We ran rigid-ion Morse (force field) on monoclinic SnTi₂Ca₂SiO₁₀ in C2 (remark: doubtful: the cell and its end members may not have kept one structure) and found that its ΔH_mix relative to CaTiSiO₅ (C2/c) and CaTiSnO₅ (C2/c) is 30.63 meV atom⁻¹.